{"formula": "hydroxylated monoclinic HfO2(-111), with 2.3 terminal OH and 2.3 bridging OH per nm²", "case": "reaction OH* + MeOH → OMe* + H2O (surface group's replacement), 1.31 nm² cell", "xc": "r2SCAN+rVV10", "newly formed Hf–O bond distance in the final state [Å]": 2.17}